First-principles data

Task: estimate the PBEsol result for Sc2Ti2O7 (Fd-3m).
Answer: calculated band gap 2.3 eV

Task: estimate the HSE06+D3(BJ) result for WSnS4 (Cm).
Answer: calculated band gap 0.0 eV

Task: estimate the DD-r2SCANH result for SrO2 (Pnma) (+1% biaxial strain in the (010) plane).
Answer: calculated band gap 6.3 eV

Q: What does HSEsol give for tetragonal TiIr (+0.8% uniaxial strain along [110])?
A: The calculated band gap is 0.0 eV.
In the lab, unstrained TiIr (phase not stated) shows a band gap of 0 eV (a metal, no gap).

Q: What does HSE06 give for MnSnSb2O8 (Cmmm) (remark: not the ground state; doubtful)?
A: The calculated band gap is 0.6 eV.

Q: What does HSEsol give for FeNi5 (P4/mmm) (+1% biaxial strain in the (001) plane)?
A: The calculated band gap is 0.0 eV.

Q: What does r2SCAN give for AlMo5W3 (Imm2)?
A: The calculated band gap is 0.0 eV.

Q: What does HSE06 give for RbAuSe (Cmcm) (+2% biaxial strain in the (001) plane, other dimensions held)?
A: The calculated band gap is 2.7 eV.

Q: What does PBEsol+DMFT give for NbCo3Te4 (P-43m)?
A: The calculated band gap is 0.0 eV.

Q: What does TASK give for ZrNiAs (Cmcm) (-0.8% biaxial strain in the (001) plane)?
A: The calculated band gap is 0.0 eV.

Q: What does B3LYP give for Cu2CdSnS3Se (P1)?
A: The calculated band gap is 1.2 eV.

Task: estimate the PBEsol+DMFT result for MnIrCoSn (F-43m).
Answer: calculated band gap 0.0 eV

Q: What does PBEsol give for W2AlC (P63/mmc) (+1.12% shear strain between [11-20] and [0001])?
A: The calculated band gap is 0.0 eV.

Task: estimate the rSCAN result for YScO4 (Cm) (+0.5% biaxial strain in the (001) plane).
Answer: calculated band gap 4.0 eV

Q: What does HSE06 give for ZrVO4 (P2/c) (no spin)?
A: The calculated band gap is 0.0 eV.

Task: estimate the HSEsol result for Zr2Ti2Si3GeTe4 (C2).
Answer: calculated band gap 0.0 eV